First-principles data

At the r2SCAN meta-GGA level, AuCd in Fm-3m shows a computed band gap of 0.00 eV.